First-principles data

In$_{2}$PAs(11$\bar{2}$0) slab [R3m], d$_{slab}$ = 10.7 Å
functional: PBEsol+D3
ionization energy: 5.0 eV

SrBi$_{2}$O$_{4}$ [C2/m], ultrathin sheet, N = 2 layers
functional: PBE+D3(BJ)
ionization energy: 4.6 eV